Simulation summary

Calculations on GeSi$_{7}$C$_{8}$ in R3m, rhombohedral with hybrid DFT (HSE06) yield a theoretical least direct gap of 4.12 eV.
Calculations on BaSnO$_{2}$ in C2/c, monoclinic with hybrid DFT (HSE06) yield a theoretical least direct gap of 2.80 eV and a theoretical band gap with spin-orbit coupling of 2.73 eV.